Simulation summary

Within r²SCAN, Ca₃UNp₂N₆ [C2/m] is found to have an avg. Bader vol. (Ca) of 12.5 Å3, an avg. Bader vol. (U) of 16.5 Å3, an avg. Bader vol. (Np) of 17.8 Å3 and an avg. Bader vol. (N) of 15.6 Å3.